First-principles data

MoOCl4 on Mo3Si(110) with Si termination and an H precoverage of 14.8 per nm², surface cell area 1.35 nm²
functional: r2SCAN+rVV10//rev-vdW-DF2
remark: the same calculation in rev-vdW-DF2 missed its lab check on clean surfaces; the layer rearranges into a higher form than its reference, and a lower one may exist; it may split as it lands
adsorption energy (negative if bound): -3.56 eV
change in adsorption energy from the clean surface (positive if weaker): 0.12 eV

an O vacancy with added H near the interface of amorphous Al2O3 on SnO(001), 2.7 Å into the SnO from interface 1
functional: HISS
remark: one site in one model; includes a wider rearrangement of the stack; the passivant doesn't stay bonded at the defect; not checked against measurements
binding energy (positive if bound) relative to a free H atom (charge +2 before and after): 1.97 eV

low quartz (SiO2), nearest-neighbor S_O–Na_i pair, charge 0, spin 1/2, about C1 symmetry, nucleus: S with 2 Si at 2.06 to 2.24 Å and 1 Na at 2.69 Å, part of the defect, 2.24 Å from the atom with the most spin
functional: HSE06
remark: the isotropic part lacks core polarization
isotropic ³³S hyperfine coupling a: 12.9 MHz
axial ³³S hyperfine coupling b (A∥ = a + 2b): 2.86 MHz

amorphous InGaZnO4 generated with a cooling rate of 270 K/ps, In atom (neighbours O at 2.14, 2.15, 2.25 and 2.43 Å; nearest metal Zn at 2.86 Å; 3.22 Å from the defect) with the most spin in its sphere at an O vacancy holding one H (charge 0; as H on metal; the missing O was bonded to 2 In and 2 Zn; nearest metals Zn at 1.7 Å, Zn at 1.8 Å, Ga at 2.7 Å, In at 2.7 Å and Ga at 3.3 Å)
functional: HSE06 on r2SCAN geometries
remark: a learned potential made the glass; it may ionize in a larger cell; this form is never the stable one in HSE06
net s spin on the atom (in its PAW sphere): 0.252 electrons
net p spin on the atom (in its PAW sphere): 0.051 electrons
net d spin on the atom (in its PAW sphere): 0.005 electrons

hydrogenated amorphous silicon, with 10% H (modelled as H12Si108), reaction Si-Si + H2S → Si-SH + H-Si of one molecule with one Si-Si bond, at one 2.41 Å bond picked as typical, with the attacked Si bonded to 4 Si, and the leaving Si to 4 Si at angles of 90°, 107° and 118° to the bond
functional: r2SCAN on r2SCAN+rVV10 geometries
remark: barely checked against measurements; a learned potential made the glass; probably about 0.2 eV too low, to judge by coupled cluster on molecules
activation barrier (from the molecule's lowest state beside the bond): 1.20 eV

diamond (C), nearest-neighbor C_i–C_i pair, charge 0, C1 symmetry, local vibrational mode: the highest of 5 found about its light atoms
functional: r2SCAN
remark: the defect has a further local mode, which wasn't calculated
harmonic wavenumber: 1989 cm-1
harmonic wavenumber (¹³C in place of ¹²C at both of the defect's C): 1955 cm-1
harmonic wavenumber (¹³C in place of ¹²C at a C 1.28 Å from the defect's C): 1961 cm-1

amorphous Ga2O3, O atom (bonded to 3 Ga; 3.60 Å from the defect) at interstitial H (charge -1; as a hydroxyl; nearest metals Ga at 2.3 Å, Ga at 2.5 Å, Ga at 2.7 Å, Ga at 2.8 Å and Ga at 3.0 Å)
functional: r2SCAN
remark: such values missed their lab check; a learned potential made the glass; metals trap two of the electrons; includes a lasting rearrangement of the glass
quadrupole coupling C_Q of ¹⁷O: 5.18 MHz
field-gradient asymmetry η: 0.36

interstitial O in a non-crystalline In-Ga-Zn mixed oxide (In:Ga:Zn = 1:4:1 by moles of metal), site adopting a peroxide structure at charge 0, where one O sits 1.94 Å from Ga and 2.22 Å from In, and the other 1.93 and 2.27 Å from two Ga, electron chemical potential at the CBM, energies relative to ½O2
functional: HISS
remark: a learned potential made the glass; not checked against measurements, and a related check on crystals missed; a single hole may be bound too weakly; one site in one model; a lower form of another sort isn't counted
formation energy (charge -1): -0.75 eV

Mo (space group Im-3m, No. 229), random substitution of molybdenum by tantalum, concentration of 25.0 per 100 host sites
functional: LDA on PBEsol geometries
density of states at the Fermi level: 0.47 states/(eV atom)

monoclinic HfO2 (space group P21/c), S on O's site next to Si on Hf's site, charge +1, spin 1/2, on the O site with 4 Hf at a mean 2.20 Å, about C1 symmetry, nucleus: Hf with 6 O at 1.99 to 2.22 Å and 1 S at 2.57 Å, 2.57 Å from the atom with the most spin
functional: r2SCAN on HSE06 geometries
remark: this charge is never the stable one
net spin on the atom (in its Voronoi cell): 0.019 electrons

Nb_6 on clean Si(100)-p(2×2) with buckled dimers, lowest-energy geometry found, no chemical reaction with the support
functional: r2SCAN+rVV10
remark: this method missed its lab check; an atom lies within the surface; the intact adatom is only metastable; rests on an intact structure that is metastable against reacting with the surface; the program warned about an electronic state; the flat form isn't level
binding energy per atom against isolated adatoms (positive if bound): 0.40 eV

isolated Al adatom on Ta(110) under 3% biaxial compressive strain
functional: r2SCAN+rVV10
remark: not checked against measurements
hopping diffusion barrier in the easiest direction: 0.276 eV

amorphous InGaO_x (In/Ga = 1/2), In atom (bonded to 5 O; 3.65 Å from the defect) at an O vacancy holding two H (charge 0; as two H on metals; the missing O was bonded to 1 In and 2 Ga; nearest metals Ga at 2.0 Å, Ga at 2.2 Å, In at 2.3 Å, Ga at 2.8 Å and Ga at 3.5 Å)
functional: r2SCAN
remark: such values missed their lab check, which had only other elements; a learned potential made the glass
quadrupole coupling C_Q of ¹¹⁵In: 323 MHz
field-gradient asymmetry η: 0.79

F occupying the oxygen site in amorphous 3:1:2 In-Ga-Zn oxide, in place of an O atom that had three In nearest neighbors at 2.09, 2.10 and 2.15 Å
functional: HISS
remark: a learned potential made the glass; not checked against measurements; one site in one model
Fermi level, counted upwards from the conduction band minimum, at which the ion takes two electrons and parts into a neutral O vacancy and a distant ion (charge +1): 0.50 eV

Au(111) surface carrying 20.6 adsorbed oxygen atoms per nm², with no termination before adsorption, removal of one surface atom as Au(g), 0.87 nm² surface cell
functional: rev-vdW-DF2//r2SCAN+rVV10
remark: not checked against measurements; a rebuilt layer, which a real surface needn't reach; an upper bound; its electronic state is in doubt
removal energy (at the easiest site found, with any ligands taken from the surface): 4.32 eV

W/Pd(100), single adatom at a close-packed step
functional: r2SCAN+rVV10
remark: this method missed its lab check on metal adatoms; the adatom is metastable, as it's lower once it enters or rearranges the surface; the slab's magnetism may be an artefact
adsorption energy at the step's foot, from the free atom (negative if bound): -7.024 eV

AlSb (space group F-43m, No. 216), Au_Al at the Al core of the 30° Shockley partial dislocation, Burgers vector 1/6⟨112⟩, line along ⟨110⟩, glide plane (111), core structure: glide set, with its core atoms paired along the line, one defect per 17.5 Å of line
functional: r2SCAN
remark: not checked against measurements
transition level above the bulk valence band (+1/0, in the bulk): 0.03 eV
transition level above the bulk valence band (0/-1, in the bulk): 0.32 eV
transition level above the bulk valence band (-1/-2, in the bulk): 0.65 eV

individual Ti adatom on Ru(0001) at +3% (tensile) in-plane biaxial strain
functional: PBEsol
remark: the same calculation in r2SCAN+rVV10 missed its lab check on metal adatoms
adsorption energy from the free atom (negative if bound): -6.858 eV

substitutional fluorine impurity (F_O) in amorphous In2O3, in place of an O atom that had three In nearest neighbors at 2.07, 2.08 and 2.14 Å
functional: HISS
remark: a learned potential made the glass; not checked against measurements; one site in one model
Fermi level, counted upwards from the conduction band minimum, at which the ion takes two electrons and parts into a neutral O vacancy and a distant ion (charge +1): 0.65 eV

GaF3(01-12) at its fivefold site, top Ga atom (originally bonded to 5 F) carrying 1 THF, 2.01 nm² cell
functional: r2SCAN+rVV10
Bader charge of the Ga atom: 2.23 e
total Bader charge of the ligands: 0.15 e
outward displacement of the Ga atom: 0.29 Å
length of the Ga atom's shortest bond to the surface: 1.88 Å
number of the Ga atom's remaining bonds to the surface: 5

amorphous silicon nitride with excess silicon and 13 at.% incorporated H (SiN:H, simulated as Si52N56H16), reaction Si-Si + NH3 → Si-NH2 + H-Si of one molecule with one Si-Si bond, at one 2.37 Å bond picked as typical, with the attacked Si bonded to 2 N and 2 Si, and the leaving Si to 1 H, 2 N and 1 Si at angles of 100°, 114° and 119° to the bond
functional: r2SCAN+rVV10
remark: the glass is a bond-switching model
zero-point correction to the energy of the molecule beside the bond before it reacts (relative to the free gas and the empty glass): 0.07 eV

the aqueous cleavage of the Si-O bond of SiF3-OZr(OH)3 (a cluster model of a silicate of Zr) by HF with H3O⁺, 3 further explicit waters, etchant at 1 mol/L, its parts already together, associative path
functional: r2SCAN-D4/SMD//B3LYP-D4
remark: this method missed its lab check; includes the metal's uptake of water; the metal may hold too few waters; forms with a further bridge, which can be much lower, were left out
Gibbs energy of the reactant complex relative to the separated reactants (25 °C): -57.5 kJ/mol
Gibbs energy of the first transition state relative to the separated reactants (Si-F forms and H transfer, 25 °C): -47.0 kJ/mol
Gibbs energy of the first intermediate relative to the separated reactants (adduct, 25 °C): -75.6 kJ/mol
Gibbs energy of the second transition state relative to the separated reactants (H transfer, 25 °C): -49.7 kJ/mol
Gibbs energy of the second intermediate relative to the separated reactants (adduct, 25 °C): -57.3 kJ/mol
Gibbs energy of the third transition state relative to the separated reactants (Si-O forms, 25 °C): -43.9 kJ/mol

reaction Ni(Cp)* → Ni(cyclo[CCHCHCHCH])* + H* on Al-terminated NiAl(100)
functional: rev-vdW-DF2
C-H distance in the transition state (breaking bond): 1.56 Å
magnitude of the transition state's imaginary frequency (rigid slab): 1402 cm-1
net Bader charge on the adsorbate in the transition state: -2.18 e
zero-point correction to the forward barrier: -0.22 eV

CuInP2S6-type monolayer of CuGaP2S6 in its polar form, the polar form is taken with its dipole pointing up, in an applied vertical field D/ε0, positive upward, atoms held fixed, steps are vacuum above minus below, without the applied field's own drop
functional: r2SCAN+rVV10
remark: not checked against measurements
electrostatic potential step at -2 V/nm: -534.8 mV
electrostatic potential step at -1 V/nm: -31.2 mV
electrostatic potential step at -0.4 V/nm: 270.9 mV
electrostatic potential step at 0 V/nm: 472.3 mV
electrostatic potential step at 0.4 V/nm: 673.6 mV
electrostatic potential step at 1 V/nm: 975.6 mV

gas-phase protonolysis TS for GeCl(OH)3 + H2O → Ge(OH)4 + HCl, on the singlet potential energy surface
functional: ωB97X-D3(BJ)
H-Cl distance (forming bond): 1.89 Å
H-Cl Mayer bond order (forming bond): 0.25

amorphous La2O3, reaction La-O + HBr → La-Br + H-O of one molecule with one La-O bond, at one 2.48 Å bond picked as typical, with the attacked La bonded to 7 O, and the leaving O to 4 La at angles of 93°, 98° and 103° to the bond
functional: r2SCAN+rVV10
remark: a learned potential made the glass; the molecule falls apart with no barrier; the attacked bond doesn't fully break
calculated gap of the cell at Γ (in the product): 3.64 eV

(11-27) Ti surface (space group P6_3/mmc, No. 194), non-reconstructed, misoriented from the (0001) plane
functional: r2SCAN+rVV10 on rescaled PBEsol geometries
remark: not checked against measurements
surface energy: 2.49 J/m²
lab value: Ti (Im-3m): mean surface energy = 1.7 J/m² (high temperature, near melting point)

Co(CO)4* → Co(CO)3* + CO* on CoSi2(111) with Si termination and a CO precoverage of 3.6 per nm², surface cell area 1.12 nm²
functional: r2SCAN+rVV10//rev-vdW-DF2
remark: the same calculation in rev-vdW-DF2 missed its lab check on clean surfaces' barriers; the barrier may be far too high, as the top wasn't joined to the reactant; no saddle, as the path falls straight to the products
energy of the proposed path's top above the adsorbed reactant: 0.57 eV
energy of the proposed path's top relative to the gas-phase reactant: -1.32 eV

non-polar orthorhombic (Pbcn) HfO2 with Ca on 3.12% of the cation sites, compensating vacancies on 1.56% of the O sites and uncompensated vacancies on 3.12% of the O sites, stress-free, one quasi-random Hf31CaO61 cell
functional: HSE06 on r2SCAN+rVV10 geometries
remark: not checked against measurements
calculated band gap (counting any defect levels): 1.63 eV

amorphous InGaO_x (In/Ga = 3/1), In atom (bonded to 5 O and 1 H; to 5 O without the defect; 1.88 Å from the defect) at interstitial H (charge -1; as H on metal; nearest metals In at 1.8 Å, In at 1.9 Å, In at 3.0 Å, In at 3.1 Å and In at 3.1 Å)
functional: r2SCAN
remark: such values missed their lab check, which had only other elements; a learned potential made the glass; usually not the lowest form at this charge
quadrupole coupling C_Q of ¹¹⁵In: -237 MHz
field-gradient asymmetry η: 0.21

elementary step CHCHCHCHCCH* → CHCHCH* + CHCCH* on HfN(100) with mixed Hf/N termination
functional: optB88-vdW//rev-vdW-DF2
remark: the same calculation in rev-vdW-DF2 missed its lab check
activation barrier from the adsorbed reactant: 1.27 eV

fluorinated monoclinic HfO2(-111), with 18.3 F per nm², reaction Hf* + 4 F* + 2 N2H4(g) → Hf vacancy + HfF4(N2H4)2(g) at a top Hf atom (originally bonded to 6 F; already out on the surface, 6.3 Å from its lattice site), in a rebuilt form of the surface, 1.31 nm² cell
functional: rev-vdW-DF2//r2SCAN+rVV10
remark: not checked against measurements; the surface has many rebuilt forms, and lower ones may exist; the surface is metastable, as it has a lower form
overall reaction energy per atom removed: -0.05 eV